DFT results

## TiNb2CoCu6 in P4mm
r2SCAN meta-GGA results
theoretical density: 8.488 g/cc
nearest-neighbor distance averaged over all atoms: 2.496 angstrom
unit-cell parameter a: 2.936 angstrom
mean distance d_avg of the 14 nearest atoms from the Co site: 2.654 angstrom

## hexagonal CdTi4C2As in P-6m2, #187
r2SCAN meta-GGA results
theoretical density: 5.899 g/cc
nearest-neighbor distance averaged over all atoms: 2.311 angstrom
unit-cell parameter a: 3.145 angstrom
length of lattice vector c: 13.24 angstrom
mean distance d_avg of the 3 nearest atoms from the Ti site: 2.139 angstrom

## LiVRhTl in F-43m
DFT (PBEsol) results
theoretical density: 10.15 g/cc
nearest-neighbor distance averaged over all atoms: 2.687 angstrom
unit-cell parameter a: 6.205 angstrom
mean distance d_avg of the 8 nearest atoms from the V site: 2.687 angstrom

## monoclinic ordered Mg0.5Zn0.5SnTe2 in P2/m, #10
DFT (PBEsol) results
theoretical density: 6.303 g/cc
nearest-neighbor distance averaged over all atoms: 2.954 angstrom
unit-cell parameter a: 7.307 angstrom
b: 4.287 angstrom
length of lattice vector c: 7.458 angstrom
interaxial angle β in the conventional cell: 109.2 degrees

## tetragonal SnAuCo2 in P4/mmm, #123
DFT (PBEsol) results
theoretical density: 12.84 g/cc
nearest-neighbor distance averaged over all atoms: 2.660 angstrom
unit-cell parameter a: 3.995 angstrom
length of lattice vector c: 3.513 angstrom
mean distance d_avg of the 12 nearest atoms from the Co site: 2.715 angstrom

## orthorhombic ordered Sn0.25Ge0.75Se in Pmmm, #47
r2SCAN meta-GGA results
theoretical density: 5.774 g/cc
nearest-neighbor distance averaged over all atoms: 2.826 angstrom
unit-cell parameter a: 4.044 angstrom
b: 5.729 angstrom
length of lattice vector c: 8.100 angstrom
mean distance d_avg of the 6 nearest atoms from the Se site: 2.863 angstrom

## monoclinic BiBaPS4 in C2/m, #12
r2SCAN meta-GGA results
theoretical density: 4.556 g/cc
nearest-neighbor distance averaged over all atoms: 2.371 angstrom
unit-cell parameter a: 14.45 angstrom
b: 6.611 angstrom
length of lattice vector c: 7.865 angstrom
interaxial angle β in the conventional cell: 101.3 degrees

## tetragonal AlIr2Ta2 in P4/mbm, #127
r2SCAN meta-GGA results
theoretical density: 15.23 g/cc
nearest-neighbor distance averaged over all atoms: 2.695 angstrom
unit-cell parameter a: 7.572 angstrom
length of lattice vector c: 2.940 angstrom
mean distance d_avg of the 9 nearest atoms from the Ir site: 2.747 angstrom

## rhombohedral Al7Mo6 in R-3m, #166
r2SCAN meta-GGA results
theoretical density: 6.594 g/cc
nearest-neighbor distance averaged over all atoms: 2.547 angstrom
unit-cell parameter a: 5.025 angstrom
length of lattice vector c: 26.41 angstrom
d_avg (Al site to first-shell neighbours): 2.691 angstrom

## Ru4ZnGa5 in P4/mmm
r2SCAN meta-GGA results
theoretical density: 9.887 g/cc
nearest-neighbor distance averaged over all atoms: 2.576 angstrom
unit-cell parameter a: 3.098 angstrom
length of lattice vector c: 14.32 angstrom
mean distance d_avg of the 14 nearest atoms from the Zn site: 2.786 angstrom

## monoclinic Pd7V3 in C2/m, #12, AFM, alternating (010) planes
r2SCAN meta-GGA results
theoretical density: 10.18 g/cc
nearest-neighbor distance averaged over all atoms: 2.702 angstrom

## Be2SbN3 in Cmc21
HSE06 hybrid DFT results
theoretical density: 5.250 g/cc
nearest-neighbor distance averaged over all atoms: 1.793 angstrom
unit-cell parameter a: 9.071 angstrom
b: 5.179 angstrom
length of lattice vector c: 4.896 angstrom

## RhCuAl3 in I4mm
r2SCAN meta-GGA results
theoretical density: 5.998 g/cc
nearest-neighbor distance averaged over all atoms: 2.570 angstrom
unit-cell parameter a: 3.146 angstrom
length of lattice vector c: 13.84 angstrom
mean distance d_avg of the 14 nearest atoms from the Rh site: 2.787 angstrom

## CuScGaTe4 in P222
r2SCAN meta-GGA results
theoretical density: 5.047 g/cc
nearest-neighbor distance averaged over all atoms: 2.615 angstrom
unit-cell parameter a: 5.478 angstrom
b: 6.364 angstrom
length of lattice vector c: 6.499 angstrom
mean distance d_avg of the 4 nearest atoms from the Sc site: 2.793 angstrom

## orthorhombic Au2Ba in Cmmm, #65
r2SCAN meta-GGA results
theoretical density: 10.36 g/cc
nearest-neighbor distance averaged over all atoms: 3.026 angstrom
unit-cell parameter a: 4.842 angstrom
b: 8.375 angstrom
length of lattice vector c: 4.201 angstrom
mean distance d_avg of the 10 nearest atoms from the Au site: 3.355 angstrom

## Ba3Ta2O3S4 in P63
r2SCAN meta-GGA results
theoretical density: 5.636 g/cc
nearest-neighbor distance averaged over all atoms: 2.322 angstrom
unit-cell parameter a: 10.58 angstrom
length of lattice vector c: 5.779 angstrom
d_avg (Ta site to first-shell neighbours): 2.321 angstrom